Relaxed structures from a DFT study of these cases:
- isopropoxodimethylaluminium adsorbed on a full inhibitor layer of aniline (bound by aniline → C6H6N* + ½ H2; 2.7 per nm²) on bare W(110)
- the reaction AlMe2(OiPr) → AlC4H10O* + CH3* (AlMe2(OiPr) = isopropoxodimethylaluminium) at a full inhibitor layer of aniline (bound by aniline → C6H6N* + ½ H2; 2.7 per nm²) on bare W(110)
- the reaction AlMe2(OiPr) → AlMe(OiPr)* + Me* (AlMe2(OiPr) = isopropoxodimethylaluminium) at a full inhibitor layer of aniline (bound by aniline → C6H6N* + ½ H2; 2.7 per nm²) on bare W(110)
- the reaction [C6H5N]H* + AlMe2(OiPr) → [C6H5N]AlMe(OiPr)* + CH4 (AlMe2(OiPr) = isopropoxodimethylaluminium) at a full inhibitor layer of aniline (bound by aniline → C6H6N* + ½ H2; 2.7 per nm²) on bare W(110)
- isopropoxodimethylaluminium adsorbed on a full inhibitor layer of aniline (bound by aniline → C6H6N* + ½ H2; 2.7 per nm²), less one molecule per cell, on bare W(110)
- the reaction AlMe2(OiPr) → AlC4H10O* + CH3* (AlMe2(OiPr) = isopropoxodimethylaluminium) at a full inhibitor layer of aniline (bound by aniline → C6H6N* + ½ H2; 2.7 per nm²), less one molecule per cell, on bare W(110)

They can include metastable forms and reference structures, such as a clean host or a free molecule. Learned potentials proposed many of the starting structures, and made any amorphous part.

A slab (AlC29H37N4OW84), relaxed in r2SCAN+rVV10 with the first 42 atoms held:
156
Lattice="12.9382 0 0 -5.9863 11.47 0 0 0 27.5" pbc="T T F"
W 3.862 0.273 6
W 11.586 0.819 6
W 6.373 1.365 6
W 1.159 1.912 6
W 8.883 2.458 6
W 3.669 3.004 6
W -1.545 3.55 6
W 6.179 4.096 6
W 0.965 4.643 6
W 8.69 5.189 6
W 3.476 5.735 6
W -1.738 6.281 6
W 5.986 6.827 6
W 0.772 7.374 6
W 8.497 7.92 6
W 3.283 8.466 6
W -1.931 9.012 6
W 5.793 9.558 6
W 0.579 10.104 6
W -4.635 10.651 6
W 3.09 11.197 6
W 0 0 8.235
W 7.724 0.546 8.235
W 2.51 1.092 8.235
W 10.235 1.639 8.235
W 5.021 2.185 8.235
W -0.193 2.731 8.235
W 7.531 3.277 8.235
W 2.317 3.823 8.235
W 10.042 4.37 8.235
W 4.828 4.916 8.235
W -0.386 5.462 8.235
W 7.338 6.008 8.235
W 2.124 6.554 8.235
W -3.09 7.101 8.235
W 4.635 7.647 8.235
W -0.579 8.193 8.235
W 7.145 8.739 8.235
W 1.931 9.285 8.235
W -3.283 9.832 8.235
W 4.441 10.378 8.235
W -0.772 10.924 8.235
W -1.547 3.554 10.44
W 6.194 4.073 10.445
W 0.766 7.401 10.431
W 3.285 8.453 10.448
W 0.589 10.112 10.431
W 3.099 11.174 10.447
W 3.877 0.286 10.454
W 11.587 0.842 10.459
W 6.358 1.351 10.472
W 1.16 1.915 10.531
W 8.888 2.455 10.47
W 3.663 3.005 10.525
W 0.972 4.643 10.495
W 8.702 5.201 10.459
W 3.467 5.738 10.501
W -1.751 6.282 10.464
W 5.989 6.822 10.467
W 8.488 7.92 10.482
W -1.937 9.018 10.464
W 5.799 9.56 10.516
W -4.634 10.656 10.496
W 10.26 1.709 12.574
W 7.559 3.305 12.562
W -0.387 5.509 12.555
W -0.611 8.179 12.608
W -3.295 9.79 12.611
W 4.391 10.425 12.611
W 7.799 0.568 12.708
W 2.618 1.046 12.705
W -0.182 2.781 12.688
W 10.035 4.398 12.686
W 4.9 4.811 12.673
W 7.295 6.032 12.657
W 2.064 6.555 12.669
W -3.067 7.123 12.687
W 4.613 7.641 12.711
W 7.073 8.748 12.7
W 1.92 9.265 12.675
W -0.717 10.899 12.659
W 12.777 0.023 12.825
W 5.087 2.123 12.799
W 2.278 3.89 12.872
N 2.633 5.568 14.423
N 9.894 5.742 14.413
N 1.004 3.09 14.456
C 0.134 9.502 14.537
C 4.012 5.979 14.579
C -5.179 10.367 14.588
C -3.818 11.008 14.565
C 0.984 1.688 14.687
C 2.35 10.562 14.713
C 6.266 0.493 14.753
C 2.248 0.987 14.812
C 4.94 4.887 14.832
C 6.355 5.229 14.805
H 8.981 5.575 14.824
C 5.793 7.659 14.835
H -0.461 8.619 14.843
C 1.567 9.344 14.81
C -0.544 10.78 14.794
C 7.713 0.417 14.87
C 6.811 6.595 14.859
C 4.386 7.346 14.886
H 7.794 9.324 14.92
C -0.265 1.06 15.014
N 5.626 1.75 15.004
H 6.385 2.438 15.011
H -3.061 10.43 15.101
H 3.38 10.513 15.084
C 6.607 11.123 15.061
H 0.667 3.659 15.23
H 7.026 4.481 15.225
H 11.829 1.669 15.318
H 2.103 5.529 15.292
H 6.055 8.576 15.349
H 4.566 4.074 15.446
H 3.696 8.007 15.391
H -1.422 10.812 15.423
H 8.211 1.157 15.485
H 2.952 1.413 15.522
C -2.146 5.998 15.5
H 7.691 6.801 15.463
H 1.874 8.542 15.472
H 5.759 10.629 15.516
H -1.432 3.995 15.572
H -2.768 8.034 15.712
C -1.344 4.982 16.015
C -2.121 7.255 16.107
O 3.707 2.823 16.946
Al 5.212 1.918 16.959
C -0.499 5.235 17.092
H 7.709 2.762 17.19
C -1.266 7.512 17.172
H 1.152 2.592 17.42
H 2.304 5.008 17.391
H 6.579 4.075 17.5
H 0.094 4.433 17.512
C 6.736 2.999 17.639
H -1.241 8.502 17.615
H -1.89 11.089 17.565
C -0.439 6.504 17.658
H -0.131 10.949 17.655
C 5.013 0.155 17.84
C 3.091 3.16 18.167
C 2.909 4.67 18.236
H 3.879 5.166 18.174
H 1.977 1.32 18.314
C 1.78 2.393 18.294
H 0.228 6.698 18.488
H 6.867 2.845 18.716
H 4.968 0.306 18.925
H 3.73 2.867 19.021
H 1.228 2.666 19.197
H 2.415 4.979 19.161

A slab (AlC29H37N4OW84), relaxed in r2SCAN+rVV10 with the first 42 atoms held:
156
Lattice="12.9382 0 0 -5.9863 11.47 0 0 0 27.5" pbc="T T F"
W 3.862 0.273 6
W 11.586 0.819 6
W 6.373 1.365 6
W 1.159 1.912 6
W 8.883 2.458 6
W 3.669 3.004 6
W -1.545 3.55 6
W 6.179 4.096 6
W 0.965 4.643 6
W 8.69 5.189 6
W 3.476 5.735 6
W -1.738 6.281 6
W 5.986 6.827 6
W 0.772 7.374 6
W 8.497 7.92 6
W 3.283 8.466 6
W -1.931 9.012 6
W 5.793 9.558 6
W 0.579 10.104 6
W -4.635 10.651 6
W 3.09 11.197 6
W 0 0 8.235
W 7.724 0.546 8.235
W 2.51 1.092 8.235
W 10.235 1.639 8.235
W 5.021 2.185 8.235
W -0.193 2.731 8.235
W 7.531 3.277 8.235
W 2.317 3.823 8.235
W 10.042 4.37 8.235
W 4.828 4.916 8.235
W -0.386 5.462 8.235
W 7.338 6.008 8.235
W 2.124 6.554 8.235
W -3.09 7.101 8.235
W 4.635 7.647 8.235
W -0.579 8.193 8.235
W 7.145 8.739 8.235
W 1.931 9.285 8.235
W -3.283 9.832 8.235
W 4.441 10.378 8.235
W -0.772 10.924 8.235
W -1.546 3.559 10.445
W 6.196 4.071 10.445
W 0.766 7.4 10.432
W 3.284 8.455 10.447
W 0.59 10.112 10.434
W 3.099 11.175 10.449
W 3.877 0.286 10.454
W 11.587 0.844 10.461
W 6.359 1.35 10.473
W 1.158 1.915 10.531
W 8.889 2.457 10.475
W 3.662 3.001 10.525
W 0.971 4.641 10.495
W 8.702 5.199 10.459
W 3.465 5.737 10.496
W -1.751 6.283 10.464
W 5.989 6.821 10.467
W 8.488 7.919 10.48
W -1.935 9.019 10.46
W 5.799 9.559 10.516
W -4.635 10.656 10.493
W 10.258 1.71 12.578
W 7.56 3.307 12.567
W -0.386 5.515 12.566
W -0.608 8.19 12.605
W -3.295 9.789 12.604
W 4.388 10.425 12.608
W 7.793 0.569 12.714
W 2.616 1.037 12.711
W -0.186 2.781 12.692
W 10.042 4.401 12.7
W 4.902 4.808 12.661
W 7.296 6.035 12.661
W 2.075 6.556 12.652
W -3.071 7.126 12.667
W 4.612 7.638 12.713
W 7.068 8.749 12.695
W 1.919 9.267 12.679
W -0.723 10.901 12.662
W 12.78 0.029 12.823
W 5.081 2.118 12.801
W 2.277 3.878 12.864
N 2.634 5.543 14.397
N 9.907 5.741 14.427
N 1.01 3.055 14.452
C 4.009 5.956 14.563
C 0.11 9.501 14.556
C -5.189 10.343 14.576
C -3.821 10.969 14.563
C 0.988 1.647 14.664
C 2.326 10.568 14.734
C 6.243 0.497 14.773
C 2.253 0.948 14.815
C 4.932 4.862 14.815
C 6.345 5.198 14.782
C 5.784 7.633 14.84
C 1.546 9.349 14.819
C -0.562 10.781 14.805
C 7.69 0.423 14.88
H -0.563 4.927 14.931
H 8.994 5.66 14.858
C 6.801 6.566 14.855
C 4.378 7.322 14.885
H -0.489 8.627 14.874
H 7.775 9.294 14.896
C -0.263 1.034 15.018
N 5.593 1.749 15.019
H 6.348 2.439 15.058
H -3.075 10.376 15.1
H 3.354 10.518 15.105
C 6.602 11.099 15.061
H 7.02 4.448 15.193
H 11.844 1.657 15.328
H 0.741 3.587 15.276
H 2.108 5.497 15.265
H 4.551 4.05 15.427
C -2.149 6.268 15.405
H 3.685 7.978 15.393
H 6.048 8.543 15.363
H -1.452 10.814 15.414
H 8.191 1.17 15.485
H 2.935 1.368 15.545
C -0.845 5.791 15.544
H 7.66 6.754 15.492
H 1.862 8.54 15.468
H 5.749 10.605 15.507
H -3.586 7.691 16.14
C -2.583 7.293 16.258
C -0.011 6.308 16.532
H 0.979 5.898 16.689
O 3.625 2.916 16.904
Al 5.071 1.91 16.957
C -1.741 7.82 17.225
H 1.086 3.664 17.356
H 6.753 3.887 17.369
H 3.003 5.446 17.358
C -0.447 7.326 17.369
H -2.223 11.167 17.472
H 7.585 2.346 17.568
C 6.63 2.86 17.733
H -0.491 10.897 17.694
C 4.695 0.165 17.812
H -2.088 8.623 17.864
H 1.419 2.07 18.05
C 3.096 3.424 18.107
H 0.211 7.726 18.131
C 1.602 3.14 18.167
C 3.408 4.911 18.223
H 4.488 5.072 18.228
H 6.522 2.937 18.821
H 4.58 0.33 18.891
H 3.56 2.92 18.976
H 1.163 3.473 19.111
H 2.983 5.346 19.13

A slab (C24H24N4W84), relaxed in r2SCAN+rVV10 with the first 42 atoms held:
136
Lattice="12.9382 0 0 -5.9863 11.47 0 0 0 25" pbc="T T F"
W 3.862 0.273 6
W 11.586 0.819 6
W 6.373 1.365 6
W 1.159 1.912 6
W 8.883 2.458 6
W 3.669 3.004 6
W -1.545 3.55 6
W 6.179 4.096 6
W 0.965 4.643 6
W 8.69 5.189 6
W 3.476 5.735 6
W -1.738 6.281 6
W 5.986 6.827 6
W 0.772 7.374 6
W 8.497 7.92 6
W 3.283 8.466 6
W -1.931 9.012 6
W 5.793 9.558 6
W 0.579 10.104 6
W -4.635 10.651 6
W 3.09 11.197 6
W 0 0 8.235
W 7.724 0.546 8.235
W 2.51 1.092 8.235
W 10.235 1.639 8.235
W 5.021 2.185 8.235
W -0.193 2.731 8.235
W 7.531 3.277 8.235
W 2.317 3.823 8.235
W 10.042 4.37 8.235
W 4.828 4.916 8.235
W -0.386 5.462 8.235
W 7.338 6.008 8.235
W 2.124 6.554 8.235
W -3.09 7.101 8.235
W 4.635 7.647 8.235
W -0.579 8.193 8.235
W 7.145 8.739 8.235
W 1.931 9.285 8.235
W -3.283 9.832 8.235
W 4.441 10.378 8.235
W -0.772 10.924 8.235
W 3.872 0.273 10.443
W 0.758 7.402 10.435
W 3.287 8.453 10.442
W 0.592 10.107 10.431
W 3.116 11.172 10.422
W 11.593 0.842 10.467
W 6.353 1.363 10.465
W 1.153 1.914 10.528
W 8.893 2.467 10.487
W 3.636 3.011 10.484
W -1.553 3.555 10.458
W 6.201 4.074 10.461
W 0.963 4.645 10.496
W 8.693 5.181 10.482
W 3.46 5.742 10.483
W -1.754 6.289 10.475
W 5.993 6.818 10.461
W 8.491 7.92 10.486
W -1.929 9.024 10.475
W 5.808 9.554 10.517
W -4.631 10.655 10.502
W 7.854 0.534 12.591
W 10.264 1.719 12.612
W 4.846 4.86 12.634
W -0.391 5.523 12.563
W -0.603 8.237 12.638
W -3.283 9.798 12.629
W 4.408 10.417 12.582
W 2.638 1.05 12.71
W 5.035 2.152 12.656
W -0.18 2.776 12.688
W 7.515 3.276 12.721
W 9.994 4.378 12.71
W 7.285 5.998 12.659
W 2.071 6.566 12.652
W -3.06 7.13 12.673
W 4.614 7.629 12.712
W 7.092 8.734 12.698
W 1.928 9.242 12.667
W -0.685 10.928 12.698
W 12.802 0.017 12.835
W 2.272 3.894 12.855
N 6.276 2.121 14.371
N 2.646 5.558 14.408
N 9.902 5.758 14.43
N 1.029 3.056 14.457
C 6.617 0.719 14.551
C 4.019 5.973 14.581
C -5.08 10.334 14.617
C -3.719 10.987 14.588
C 1.04 1.648 14.665
C 0.098 9.77 14.72
C 2.469 10.519 14.682
C 8.034 0.454 14.754
C 2.322 0.977 14.825
C 4.957 4.894 14.818
C 6.373 5.243 14.834
C 5.783 7.676 14.822
C 1.527 9.437 14.842
C -0.378 11.154 14.833
H -0.656 4.758 14.882
H 8.988 5.707 14.862
C 6.803 6.615 14.867
C 4.375 7.351 14.878
C -0.196 1.014 15.032
H 7.89 9.294 14.956
H 3.494 10.335 15.03
H -0.576 9.012 15.136
H -2.943 10.429 15.123
C 6.701 11.081 15.087
H 6.045 2.606 15.239
H 8.634 1.175 15.302
H 11.903 1.624 15.347
H 0.72 3.582 15.271
H 7.048 4.517 15.281
H 2.087 5.597 15.256
H 6.042 8.597 15.331
H 4.597 4.031 15.372
C -2.125 6.188 15.425
H 3.676 7.999 15.391
C -0.865 5.602 15.549
H 7.68 6.836 15.468
H 1.783 8.586 15.465
H 5.855 10.576 15.535
H -1.23 11.395 15.462
H 3.015 1.385 15.558
H -3.452 7.679 16.224
C -2.486 7.196 16.33
C -0.005 5.985 16.575
H 0.939 5.469 16.724
C -1.612 7.598 17.329
C -0.366 6.991 17.463
H -1.908 8.386 18.012
H 0.307 7.288 18.257

A slab (AlC29H37N4OW84), relaxed in r2SCAN+rVV10 with the first 42 atoms held:
156
Lattice="12.9382 0 0 -5.9863 11.47 0 0 0 27.5" pbc="T T F"
W 3.862 0.273 6
W 11.586 0.819 6
W 6.373 1.365 6
W 1.159 1.912 6
W 8.883 2.458 6
W 3.669 3.004 6
W -1.545 3.55 6
W 6.179 4.096 6
W 0.965 4.643 6
W 8.69 5.189 6
W 3.476 5.735 6
W -1.738 6.281 6
W 5.986 6.827 6
W 0.772 7.374 6
W 8.497 7.92 6
W 3.283 8.466 6
W -1.931 9.012 6
W 5.793 9.558 6
W 0.579 10.104 6
W -4.635 10.651 6
W 3.09 11.197 6
W 0 0 8.235
W 7.724 0.546 8.235
W 2.51 1.092 8.235
W 10.235 1.639 8.235
W 5.021 2.185 8.235
W -0.193 2.731 8.235
W 7.531 3.277 8.235
W 2.317 3.823 8.235
W 10.042 4.37 8.235
W 4.828 4.916 8.235
W -0.386 5.462 8.235
W 7.338 6.008 8.235
W 2.124 6.554 8.235
W -3.09 7.101 8.235
W 4.635 7.647 8.235
W -0.579 8.193 8.235
W 7.145 8.739 8.235
W 1.931 9.285 8.235
W -3.283 9.832 8.235
W 4.441 10.378 8.235
W -0.772 10.924 8.235
W 3.875 0.272 10.446
W -1.538 3.569 10.444
W 3.283 8.454 10.43
W 3.113 11.171 10.413
W 11.596 0.841 10.454
W 6.366 1.374 10.48
W 1.161 1.918 10.522
W 8.887 2.469 10.49
W 3.654 3.011 10.482
W 6.202 4.077 10.465
W 0.97 4.632 10.485
W 8.686 5.17 10.486
W 3.464 5.735 10.471
W -1.745 6.287 10.46
W 5.996 6.816 10.467
W 0.744 7.393 10.454
W 8.482 7.926 10.468
W -1.928 9.034 10.49
W 5.805 9.554 10.508
W 0.577 10.091 10.452
W -4.627 10.656 10.503
W 7.86 0.529 12.6
W 10.293 1.674 12.55
W 4.851 4.861 12.639
W -0.471 5.494 12.592
W 2.108 6.557 12.584
W -3.144 7.127 12.637
W -3.258 9.809 12.644
W 4.394 10.414 12.58
W 2.625 1.071 12.694
W 5.049 2.16 12.662
W -0.156 2.78 12.693
W 10.021 4.386 12.701
W 7.285 6.044 12.685
W 4.589 7.648 12.69
W 7.08 8.731 12.707
W 1.914 9.236 12.654
W -0.684 10.915 12.715
W 12.792 0.002 12.808
W 7.582 3.254 12.836
W -0.609 8.174 12.793
W 2.278 3.905 12.859
N 6.24 2.151 14.406
N 2.565 5.559 14.388
N 1.023 3.128 14.474
N 8.989 3.921 14.515
C -3.784 11.051 14.549
C 6.589 0.755 14.574
H -0.221 5.628 14.603
C 3.916 6.01 14.571
C -0.301 6.761 14.627
C -5.14 10.391 14.612
C 2.445 10.543 14.63
C 8.008 0.472 14.742
C 1.015 1.725 14.673
H 8.738 4.887 14.74
C 2.277 1.028 14.81
C 4.872 4.953 14.806
C 6.272 5.348 14.789
C 1.498 9.465 14.822
C 0.073 9.822 14.75
C 6.665 6.74 14.857
C 4.239 7.386 14.878
C 5.619 7.762 14.869
C -0.392 11.199 14.853
C -0.24 1.089 14.966
H 7.824 9.366 14.995
H 3.472 10.364 14.979
C 6.644 11.154 15.045
H 0.644 7.082 15.07
H -3.007 10.477 15.065
H 2 5.577 15.237
Al -3.022 7.55 15.248
H -0.614 9.132 15.231
H 8.627 1.158 15.298
H 11.856 1.69 15.278
H 5.932 2.617 15.259
H 0.659 3.67 15.254
H 6.941 4.653 15.279
H 3.491 8.037 15.306
H -1.476 3.991 15.355
H 4.54 4.104 15.398
H -1.036 6.846 15.445
H 5.854 8.696 15.364
H -1.275 11.433 15.437
H 2.992 1.422 15.528
H 7.515 6.942 15.492
H 1.762 8.663 15.505
H 5.788 10.673 15.496
C 9.469 3.394 15.76
C 10.809 3.562 16.108
O -2.425 8.926 16.158
H 7.545 2.791 16.5
H 8.685 5.539 16.632
C 8.596 2.896 16.733
C 9.267 6.444 16.788
C -1.666 3.222 17.374
H -2.808 6.157 17.4
H 8.652 7.102 17.414
H -2.385 11.328 17.408
C -2.306 9.169 17.549
H -0.266 9.897 17.481
H -0.619 3.368 17.621
H -3.969 10.553 17.552
H -0.406 8.146 17.697
C -2.932 10.514 17.891
C 9.058 2.55 17.996
C -0.843 9.11 17.97
H -2.847 8.396 18.108
C 10.4 2.709 18.324
H 8.361 2.163 18.73
H -2.911 10.683 18.97
H -0.75 9.232 19.052
H 10.757 2.445 19.312

A slab (AlC29H37N4OW84), relaxed in r2SCAN+rVV10 with the first 42 atoms held:
156
Lattice="12.9382 0 0 -5.9863 11.47 0 0 0 27.5" pbc="T T F"
W 3.862 0.273 6
W 11.586 0.819 6
W 6.373 1.365 6
W 1.159 1.912 6
W 8.883 2.458 6
W 3.669 3.004 6
W -1.545 3.55 6
W 6.179 4.096 6
W 0.965 4.643 6
W 8.69 5.189 6
W 3.476 5.735 6
W -1.738 6.281 6
W 5.986 6.827 6
W 0.772 7.374 6
W 8.497 7.92 6
W 3.283 8.466 6
W -1.931 9.012 6
W 5.793 9.558 6
W 0.579 10.104 6
W -4.635 10.651 6
W 3.09 11.197 6
W 0 0 8.235
W 7.724 0.546 8.235
W 2.51 1.092 8.235
W 10.235 1.639 8.235
W 5.021 2.185 8.235
W -0.193 2.731 8.235
W 7.531 3.277 8.235
W 2.317 3.823 8.235
W 10.042 4.37 8.235
W 4.828 4.916 8.235
W -0.386 5.462 8.235
W 7.338 6.008 8.235
W 2.124 6.554 8.235
W -3.09 7.101 8.235
W 4.635 7.647 8.235
W -0.579 8.193 8.235
W 7.145 8.739 8.235
W 1.931 9.285 8.235
W -3.283 9.832 8.235
W 4.441 10.378 8.235
W -0.772 10.924 8.235
W 3.875 0.272 10.444
W -1.54 3.568 10.444
W 3.284 8.454 10.43
W 3.113 11.17 10.414
W 11.596 0.841 10.455
W 6.366 1.375 10.48
W 1.161 1.919 10.522
W 8.886 2.47 10.491
W 3.653 3.01 10.481
W 6.203 4.078 10.466
W 0.969 4.633 10.486
W 8.685 5.171 10.488
W 3.464 5.735 10.471
W -1.745 6.287 10.461
W 5.996 6.815 10.467
W 0.744 7.392 10.455
W 8.482 7.924 10.469
W -1.928 9.034 10.488
W 5.806 9.553 10.508
W 0.577 10.091 10.452
W -4.627 10.657 10.501
W 7.861 0.528 12.598
W 10.291 1.673 12.552
W 4.85 4.858 12.636
W -0.473 5.492 12.594
W 2.111 6.559 12.584
W -3.145 7.126 12.639
W -3.255 9.809 12.642
W 4.396 10.411 12.581
W 2.627 1.069 12.694
W 5.049 2.156 12.66
W -0.161 2.783 12.692
W 10.021 4.387 12.703
W 7.288 6.046 12.696
W 4.597 7.642 12.696
W 7.082 8.743 12.695
W 1.917 9.235 12.655
W -0.681 10.913 12.715
W 12.791 0.008 12.808
W 7.581 3.255 12.838
W -0.609 8.174 12.791
W 2.275 3.905 12.86
N 6.241 2.145 14.405
N 2.561 5.563 14.388
N 1.02 3.121 14.47
N 8.991 3.921 14.519
C -3.781 11.046 14.544
C 6.593 0.75 14.57
H -0.212 5.627 14.602
C 3.918 5.997 14.574
C -0.302 6.76 14.627
C -5.138 10.386 14.603
C 2.453 10.541 14.625
C 8.014 0.47 14.736
C 1.013 1.716 14.667
C 0.083 9.817 14.75
C 2.28 1.024 14.808
C 4.854 4.923 14.808
H 8.737 4.884 14.751
C 6.257 5.289 14.811
C 1.509 9.462 14.822
C 6.68 6.666 14.88
C 4.266 7.369 14.881
C 5.658 7.713 14.868
C -0.386 11.193 14.851
C -0.239 1.079 14.97
H 7.829 9.358 14.977
H 3.481 10.365 14.973
C 6.646 11.145 15.046
H 0.64 7.089 15.072
H -3.006 10.472 15.064
H 1.995 5.586 15.236
H -0.603 9.127 15.231
H 8.631 1.155 15.295
H 11.857 1.679 15.285
H 5.929 2.607 15.259
H 0.66 3.659 15.255
H 6.917 4.572 15.278
Al -3.012 7.555 15.251
H 3.534 8.031 15.32
H -1.474 3.987 15.361
H 4.5 4.068 15.377
H -1.037 6.834 15.445
H 5.911 8.644 15.36
H -1.269 11.424 15.436
H 2.985 1.415 15.536
H 7.534 6.855 15.513
H 1.778 8.661 15.506
H 5.792 10.658 15.498
C 9.472 3.383 15.759
C 10.812 3.549 16.109
O -2.425 8.936 16.16
H 7.55 2.77 16.496
C 8.602 2.873 16.728
H 8.751 5.518 16.654
C 9.31 6.439 16.798
C -1.66 3.191 17.368
H -2.753 6.18 17.406
H 8.682 7.085 17.425
H -2.329 11.345 17.401
C -2.305 9.185 17.55
H -0.25 9.867 17.485
H -3.934 10.611 17.537
H -0.613 3.336 17.617
H -0.43 8.119 17.709
C -2.9 10.546 17.883
C 9.067 2.506 17.984
C -0.846 9.094 17.977
H -2.866 8.429 18.111
C 10.409 2.659 18.311
H 8.371 2.108 18.713
H -2.882 10.718 18.961
H -0.753 9.219 19.058
H 10.769 2.378 19.293

A slab (AlC29H37N4OW84), relaxed in r2SCAN+rVV10 with the first 42 atoms held:
156
Lattice="12.9382 0 0 -5.9863 11.47 0 0 0 27.5" pbc="T T F"
W 3.862 0.273 6
W 11.586 0.819 6
W 6.373 1.365 6
W 1.159 1.912 6
W 8.883 2.458 6
W 3.669 3.004 6
W -1.545 3.55 6
W 6.179 4.096 6
W 0.965 4.643 6
W 8.69 5.189 6
W 3.476 5.735 6
W -1.738 6.281 6
W 5.986 6.827 6
W 0.772 7.374 6
W 8.497 7.92 6
W 3.283 8.466 6
W -1.931 9.012 6
W 5.793 9.558 6
W 0.579 10.104 6
W -4.635 10.651 6
W 3.09 11.197 6
W 0 0 8.235
W 7.724 0.546 8.235
W 2.51 1.092 8.235
W 10.235 1.639 8.235
W 5.021 2.185 8.235
W -0.193 2.731 8.235
W 7.531 3.277 8.235
W 2.317 3.823 8.235
W 10.042 4.37 8.235
W 4.828 4.916 8.235
W -0.386 5.462 8.235
W 7.338 6.008 8.235
W 2.124 6.554 8.235
W -3.09 7.101 8.235
W 4.635 7.647 8.235
W -0.579 8.193 8.235
W 7.145 8.739 8.235
W 1.931 9.285 8.235
W -3.283 9.832 8.235
W 4.441 10.378 8.235
W -0.772 10.924 8.235
W 3.875 0.272 10.446
W -1.538 3.569 10.444
W 3.283 8.454 10.43
W 3.113 11.171 10.413
W 11.597 0.841 10.454
W 6.366 1.374 10.48
W 1.161 1.918 10.522
W 8.887 2.47 10.49
W 3.654 3.011 10.482
W 6.203 4.077 10.465
W 0.97 4.632 10.485
W 8.686 5.17 10.486
W 3.464 5.735 10.471
W -1.745 6.287 10.461
W 5.996 6.816 10.467
W 0.744 7.393 10.454
W 8.481 7.927 10.468
W -1.928 9.034 10.49
W 5.805 9.554 10.508
W 0.577 10.091 10.452
W -4.627 10.656 10.503
W 7.86 0.529 12.6
W 10.293 1.674 12.55
W 4.852 4.861 12.639
W -0.472 5.494 12.593
W 2.108 6.557 12.584
W -3.145 7.126 12.638
W -3.259 9.808 12.645
W 4.394 10.414 12.58
W 2.625 1.071 12.694
W 5.049 2.16 12.661
W -0.156 2.78 12.694
W 10.021 4.386 12.702
W 7.285 6.045 12.685
W 4.588 7.649 12.69
W 7.08 8.731 12.708
W 1.914 9.236 12.653
W -0.684 10.915 12.715
W 12.791 0.002 12.809
W 7.582 3.253 12.837
W -0.609 8.175 12.793
W 2.278 3.905 12.859
N 6.24 2.151 14.406
N 2.566 5.559 14.388
N 1.024 3.129 14.473
N 8.989 3.921 14.516
C -3.786 11.051 14.549
C 6.588 0.755 14.573
H -0.223 5.626 14.604
C 3.917 6.01 14.571
C -0.3 6.76 14.627
C -5.141 10.392 14.613
C 2.443 10.542 14.63
C 8.007 0.471 14.741
C 1.016 1.726 14.672
H 8.738 4.887 14.741
C 0.071 9.822 14.75
C 2.278 1.028 14.81
C 4.874 4.954 14.806
C 6.273 5.351 14.789
C 1.496 9.464 14.821
C 6.665 6.744 14.858
C 4.238 7.387 14.878
C 5.618 7.765 14.87
C -0.393 11.199 14.853
C -0.24 1.091 14.965
H 7.822 9.367 14.997
H 3.471 10.362 14.98
C 6.643 11.156 15.046
H 0.647 7.08 15.067
H -3.008 10.476 15.065
H 2.001 5.576 15.237
Al -3.022 7.55 15.249
H -0.616 9.133 15.231
H 8.626 1.157 15.297
H 11.857 1.692 15.276
H 5.93 2.617 15.258
H 0.661 3.67 15.254
H 6.942 4.657 15.279
H 3.489 8.037 15.305
H -1.477 3.989 15.361
H 4.542 4.106 15.399
H -1.033 6.847 15.445
H 5.851 8.7 15.364
H -1.277 11.434 15.435
H 2.992 1.421 15.529
H 7.514 6.946 15.492
H 1.76 8.662 15.505
H 5.787 10.677 15.5
C 9.467 3.391 15.759
C 10.806 3.556 16.11
O -2.426 8.926 16.16
H 7.542 2.787 16.495
H 8.684 5.539 16.634
C 8.593 2.889 16.729
C 9.266 6.443 16.79
C -1.669 3.206 17.373
H -2.807 6.157 17.401
H 8.652 7.102 17.416
H -2.345 11.328 17.408
H -0.253 9.863 17.485
H -3.943 10.582 17.548
H -0.622 3.348 17.622
C -2.304 9.168 17.55
H -0.421 8.114 17.701
C -2.907 10.524 17.89
C 9.055 2.53 17.988
C -0.843 9.085 17.974
H -2.859 8.405 18.109
C 10.397 2.682 18.318
H 8.357 2.139 18.719
H -2.886 10.694 18.969
H -0.75 9.205 19.056
H 10.754 2.407 19.303
